First-principles data

rev-vdW-DF2 + harmonic transition-state theory run on migration of atomic oxygen into the Ir(211) stepped surface, 4 O adatoms per cell (5.5 per nm²), the least tightly bound one going from its lowest-energy adsorbed state to its lowest-energy absorbed state up to 2.15 Å deep, the rest staying on the surface (remark: not checked against measurements; the highest saddle may be that of a move along the surface; rough, as the saddle is mainly a motion of other atoms; the saddle leads to a state with a displaced host atom) finished: common logarithm of the first-order rate constant (s⁻¹) at 200 °C = -10.1, common logarithm of the first-order rate constant (s⁻¹) at 300 °C = -6.1, common logarithm of the first-order rate constant (s⁻¹) at 400 °C = -3.3
HSE06 on r²SCAN geometries run on wurtzite CdS (P6₃mc) in which In replaces 6.25% of the Cd atoms, a dopant density of 1.2×10²¹ cm⁻³, neutral dopants in a periodic supercell, lattice constants fixed at the undoped r2SCAN+rVV10 values, without SOC (remark: not checked against measurements) finished: Fermi level relative to the conduction band minimum of the undoped host at the same electron concentration with a jellium background = 1.424 eV
LC-ωPBE-D3(BJ)/SMD//B3LYP-D4 run on silicon nitride wet-etch step in which two HF molecules cleave the Si-N bond of the model cluster Si(NH2)2(OH)-NH2 in water, 3 additional explicit water molecules, 1 M preassociated etchant, associative pathway (remark: this method missed its lab check) finished: Gibbs free energy of the product complex relative to the separated reactants at 25 °C = -120.3 kJ mol⁻¹
rev-vdW-DF2 run on the reaction Al(CH3)2ClI* + Cu* → Al(CH3)ClI* + Cu(CH3)* on Al/Cu-terminated θ-CuAl2(101) (remark: this method missed its lab check) finished: activation energy relative to the separately adsorbed reactants = 1.22 eV
r²SCAN on HSE06 geometries run on β-Si3N4 (P63/m), Rh on Si's site, charge -2, spin 3/2, about Cs symmetry, nucleus: N with 2 Si at 1.65 Å and 1 Rh at 2.07 Å, 2.07 Å from the atom with the most spin (remark: in a test radical the isotropic part was over 25% off the all-electron value) finished: isotropic part of the nitrogen-14 hyperfine tensor = 13.6 MHz, axial part b of the ¹⁴N hyperfine interaction (A∥ = a_iso + 2b) = 1.18 MHz
r²SCAN+rVV10 on rescaled rev-vdW-DF2 geometries run on H in-diffusion at the Mo/Si-terminated tetragonal MoSi2(110) surface, 5 H adatoms per cell (9.3 per nm²), the least tightly bound one going from its lowest-energy adsorbed state to its lowest-energy absorbed state up to 2.15 Å deep, the rest staying on the surface (remark: not checked against measurements; metastable, as a structure with two adatoms bonded lies lower) finished: overall ΔE‡ (no ZPE correction) = 1.40 eV
r²SCAN run on diamond cubic elemental silicon, Au–Na defect pair (Au_Si–Na_i), N↑ − N↓ equivalent to 1 μB at q = +1 and 0 μB at q = 0 (remark: the spin is unsure; such values missed their lab check) finished: effective phonon energy ħΩ in charge state +1, along the +1/0 configuration coordinate = 21 meV, E(q = 0, Req of q = +1) − E(q = 0, Req of q = 0) = 0.10 eV, Huang-Rhys parameter for charge state 0, from the relaxed geometry of charge state +1 = 5.2, effective phonon energy ħΩ in charge state 0, along the +1/0 configuration coordinate = 19 meV, PL band width W(0 K) for electron capture by the +1 state = 0.10 eV
TASK on r²SCAN+rVV10 geometries run on zero-bias MIM junction of FE HfO2(001) (Pca2_1) with Pd(111) on both sides, single-domain film of 8 cation layers, sharp interfaces, fcc Pd electrodes strained to the film lattice, P relative to cubic fluorite (remark: the same calculation in r2SCAN+rVV10 missed its lab check; the electrode is strained by up to 5.3%; an electrode reconstructed; includes any change in the interface's bonding) finished: change in the interfacial barrier EC − EF on ferroelectric switching (P away from minus toward the electrode) = -0.78 eV
rev-vdW-DF2 run on Si3H8* → SiH3SiHSiH3* + H* step on a NiSi(111) slab with Ni/Si termination and 1.3 iPr-amd per nm² already adsorbed, 1.54 nm² cell, iPr-amd: N,N'-diisopropylacetamidinate (remark: this method missed its lab check on clean surfaces' barriers; a lower path, on which other bonds change too, may exist) finished: saddle-point energy with respect to the gaseous reactant = -0.06 eV
RPBE run on interfacial S at coincident Cu(111)/Mo(110), areal solute density 1/1.11 nm⁻², commensurate 10:8 surface cells, θ = 5.3°, ε(Mo) = 0.3%, -1.7% (remark: the same calculation in r2SCAN missed its lab check; an idealized interface, with no sites tried inside the Mo; the conductor would break within itself first) finished: ΔW_sep per solute atom (Rice-Wang), solute on the Mo fracture surface, negative for embrittlement = -2.92 eV
RPBE on r²SCAN geometries run on B_Ti in a-TiB2, averaged over sites (remark: not checked against measurements; a learned potential made the glass; some hops don't start from their lowest state; some hops differ from the host atom's; only 2 sites gave a value; sites were chosen for an easy hop of the host's atom) finished: Eb(solute–V_Ti), neighbouring pair, positive for attraction = 0.04 eV
PBE0-D4//rev-vdW-DF2 run on solid Hf(C5H15N2Si)3Cl (C5H15N2Si has SMILES CN(C)[N-][Si](C)(C)C), molecular crystal, space group P21/c, 4 formula units per primitive cell, hypothetical packing copied from the Zr analogue (remark: the same calculation in rev-vdW-DF2 missed its lab check on differences between like compounds) finished: energy of sublimation in the static-lattice approximation = 120.6 kJ mol⁻¹, approximate solid-to-gas enthalpy change at 298 K (static energy change − 2RT) = 115.7 kJ mol⁻¹, D4 dispersion correction to the static sublimation energy = 123.0 kJ mol⁻¹
GGA-PBEsol run on amorphous W54Si36C10, melt-quenched (remark: a learned potential made the glass) finished: D(EF) = 0.47 states/(eV atom)
ωB97X-D3(BJ) run on the transition state of the gas-phase silylation Co(CH2CHCH2)(CO)3 + Si2Cl6 → Co(SiCl3)(CO)3 + SiCl3CH2CHCH2, singlet path finished: abs(ν_imag) = 92 cm^-1, r(Co–Si) for the extra bond linking the two reactants = 2.95 Å, MBO of the extra Co–Si bond between the two reactants = 0.13, Σq_Hirshfeld (atoms of reactant 1) = 0.44 e
LC-ωPBE-D3(BJ)/SMD//B3LYP-D4 run on H2O2/F⁻ oxidation of the Ge-Ge bond in GeH(GeH3)(OH)-GeH3, a cluster model of germanium, in water, microsolvated by 3 additional waters, 1 M etchant with its components preassociated, oxidation in a single step (remark: this method missed its lab check; the change with temperature is unreliable; ωB97M-V's barriers for Ge and SiGe are far above those from measured etch rates) finished: decadic logarithm of the Eyring–Polanyi rate per bond in s⁻¹ at 80 °C with the pre-formed etchant complex at 1 mol dm⁻³ = -14.7
HISS run on N occupying the oxygen site in a-InGaZnO4 cooled from the melt at 270 K/ps, Fermi level at the conduction-band minimum, relative to ½N2 and ½O2 (remark: a learned potential made the glass; not checked against measurements, and a related check on crystals missed) finished: formation energy standard deviation among defect sites, charge -1 = 0.39 eV